Al substituting for Fe in FeB4O7 (Cmcm) (1 in 4) was studied in DFT (r2SCAN) (remark: doubtful: the run may have ended in a false, metastable or unconverged electronic or spin state), where its substitution energy equals -1.51 eV.
Within hybrid DFT (HSE06), an Al-on-Sn substitution in Ti₅Ga₂Sn (Fmmm) (substituted fraction x = 1/4) is found to have a substitution energy of 0.45 eV.
Within DFT (LDA), an Al-on-Zn substitution in HgZnTe₂ (P6₃mc) (substituted fraction x = 1/8) (remark: doubtful) is found to have a substitution energy of 0.63 eV.
An In-on-Al substitution (2-fold site) in FeAl₅ (I4/mcm) (substituted fraction x = 1/40) was studied in PET-OMAD-S (machine-learned potential), where its substitution energy equals 0.91 eV.
S substituting for N (next to 1 Ta and 5 Zr) in Zr5TaN6 (Pm) (1 in 12) was studied in PET-OMat-S (machine-learned potential), where its substitution energy equals 2.35 eV.
A Pt-on-Ir substitution (site 1 of 3) in La₂Ir₄RhGe₃ (C222) (substituted fraction x = 1/12) was studied in DFT (r2SCAN), where its substitution energy equals -0.16 eV.
Within DFT (r2SCAN), a Hf-on-La substitution (13-fold site) in La₃Zn₂ (I4/mmm) (substituted fraction x = 1/15) is found to have a substitution energy of 0.84 eV.
Within PET-MAD-S 1.6 (machine-learned potential), a Sb-on-Bi substitution (9-fold site) in Ba₇Bi₃O₂ (I4/mmm) (substituted fraction x = 1/6) is found to have a substitution energy of -0.34 eV.
Cu substituting for Ru in TbRuGa3 (Pm-3m) (1 in 6) was studied in hybrid DFT (HSE06) (remark: doubtful: it includes the strain energy of another functional's geometry), where its substitution energy equals 1.14 eV.
Pd substituting for Au in ZrAuGe2 (P4/mmm) (1 in 8) was studied in DFT (PBEsol), where its substitution energy equals -0.71 eV.
A W-on-Mo substitution in ZrMo₂B₄ (C2/m) (substituted fraction x = 1/10) was studied in r2SCAN+SOC, where its substitution energy equals 0.23 eV.
Within AM05, a Cl-on-Se substitution (site 2 of 4) in KAsSe₂ (Cc) (substituted fraction x = 1/16) (remark: doubtful: it includes the strain energy of another functional's geometry) is found to have a substitution energy of -0.14 eV.
Within hybrid DFT (HSE06), a Sb-on-P substitution in CsPO₂H₂ (Pnma) (substituted fraction x = 1/8) is found to have a substitution energy of 4.39 eV.
Sb substituting for Te in Cs2TeI4 (I4/mmm) (1 in 4) was studied in PET-OMat-S (machine-learned potential), where its substitution energy equals 0.12 eV.
Within DFT (PBEsol), a Ta-on-Sc substitution in Y₂ScAg (P4/mmm) (substituted fraction x = 1/8) is found to have a substitution energy of 0.65 eV.
Within r2SCAN+rVV10, a Ga-on-Hf substitution in Hf₂S (P6₃/mmc) (substituted fraction x = 1/16) (remark: doubtful: it includes the strain energy of another functional's geometry) is found to have a substitution energy of 1.08 eV.
Within r2SCAN+SOC, Au substituting for Pt (site 2 of 4) in Hf2Pt9Zn (P4/mmm) (1 in 18) (remark: doubtful: it includes the strain energy of another functional's geometry) is found to have a substitution energy of 0.69 eV.
Within r2SCAN+rVV10, a Sc-on-vanadium substitution in InVO₄ (Cmcm) (substituted fraction x = 1/6) (remark: doubtful: it includes the strain energy of another functional's geometry) is found to have a substitution energy of 3.30 eV.
Within MACE-MPA-0 (machine-learned potential), a Ga-on-Sn substitution in BaCu₂SnSe₄ (Ama2) (substituted fraction x = 1/4) is found to have a substitution energy of -0.53 eV.
An In-on-Sr substitution in tetragonal perovskite SrHfO₃ (substituted fraction x = 1/8) was studied in r2SCAN+rVV10, where its substitution energy equals 5.69 eV.
Within rVV10, Zn substituting for S (site 2 of 3) in HfS3 (P21/m) (1 in 24) is found to have a substitution energy of 0.87 eV.
Within MACE-MPA-0+D3(BJ) (machine-learned potential), P substituting for O (site 5 of 6) in Bi2Ti4O11 (P-1) (1 in 22) is found to have a substitution energy of 6.80 eV.
Within r2SCAN+SOC, an Au-on-Ag substitution (13-fold site) in BaMg₂Ag₄Zn (R3̄m) (substituted fraction x = 1/16) (remark: doubtful: it includes the strain energy of another functional's geometry) is found to have a substitution energy of -0.74 eV.
Within DFT (PBEsol), a Si-on-As substitution (5-fold site) in HfZrTiPdNi₃As₄ (P1) (substituted fraction x = 1/12) is found to have a substitution energy of 0.42 eV.